When BaLaCoO$_{4}$ in Cm, no. 8 is calculated with r2SCAN+U, the Fermi-level DOS projected onto Ba 5d orbitals (per eV per Ba atom) is 0.013, the Fermi-level DOS projected onto La 5d orbitals (per eV per La atom) is 0.013, the Fermi-level DOS projected onto La 4f orbitals (per eV per La atom) is 0.005, the Fermi-level DOS projected onto Co 3d orbitals (per eV per Co atom) is 0.23 and the Fermi-level DOS projected onto O 2p orbitals (per eV per O atom) is 0.13.
We ran DFT-r2SCAN on Sr$_{2}$Gd$_{2}$Ge$_{2}$O in I4/mmm, no. 139 and found that its Fermi-level DOS projected onto Sr 4d orbitals (per eV per Sr atom) is 0.042, its Fermi-level DOS projected onto Gd 5d orbitals (per eV per Gd atom) is 0.076, its Fermi-level DOS projected onto Gd 4f orbitals (per eV per Gd atom) is 0.005, its Fermi-level DOS projected onto Ge 4s orbitals (per eV per Ge atom) is 0.006, its Fermi-level DOS projected onto Ge 4p orbitals (per eV per Ge atom) is 0.19 and its Fermi-level DOS projected onto O 2p orbitals (per eV per O atom) is 0.014.
We ran DFT-r2SCAN on CaRuIrP$_{2}$ in P3$_{2}$21, no. 154 and found that its Fermi-level DOS projected onto Ca 3d orbitals (per eV per Ca atom) is 0.23, its Fermi-level DOS projected onto Ru 4d orbitals (per eV per Ru atom) is 0.45, its Fermi-level DOS projected onto Ir 5d orbitals (per eV per Ir atom) is 0.32 and its Fermi-level DOS projected onto P 3p orbitals (per eV per P atom) is 0.21.
When La2Ni2Al3 in C2/m is calculated with DFT-r2SCAN, the Fermi-level DOS projected onto La 5d orbitals (per eV per La atom) is 1.01, the Fermi-level DOS projected onto La 4f orbitals (per eV per La atom) is 0.10, the Fermi-level DOS projected onto Ni 3d orbitals (per eV per Ni atom) is 0.43 and the Fermi-level DOS projected onto Al 3p orbitals (per eV per Al atom) is 0.39.